[PBE+D3(BJ)] AlB5N6 (R32), -1.6% uniaxial strain along [11-20]: mean transverse strain = 0.688 %
[r²SCAN] tetragonal tungsten monoboride, -3% uniaxial strain along [001]: mean transverse strain = 0.884 %
[GGA-PBE] 15R-zinc sulfide (R3m), -1% uniaxial strain along [1-100]: mean transverse strain = 0.284 %
[GGA-PBEsol] NbMo3C2N2 (P3m1), +1.6% uniaxial strain along [11-20]: mean transverse strain = -0.343 %
[GGA-PBEsol] Ba2ZrPbO6 (P4/mmm), +1% uniaxial strain along [001]: mean transverse strain = -0.210 %
[PBE+D3(BJ)] W3MoS2Se6 (P3m1), -2% uniaxial strain along [1-100]: mean transverse strain = 0.349 %
[GGA-PBE] Ga5N2P2As (R3m), +2% uniaxial strain along [0001]: mean transverse strain = -0.414 %
[PBE+D3(BJ)] 1T-PtSe2 (P-3m1), +1.2% uniaxial strain along [1-100]: mean transverse strain = -0.456 %